Calculations on the (100) face of TiLaKO4 (P4/nmm) (5.7 Å thin film) with PBEsol yield a ⟨d_NN⟩ of 2.085 Å, a slab thickness d between the centres of the outermost atoms of 4.138 Å and a minimum atomic pair distance r_min of 1.711 Å. With PBE+D3(BJ), we obtain for a sheet of PtPdS4 (P2/m) (1 layer) a ⟨d_NN⟩ of 2.386 Å, a thickness excluding van der Waals radii of 2.500 Å, an a-axis lattice constant of 3.524 Å and a b-axis lattice constant of 6.100 Å.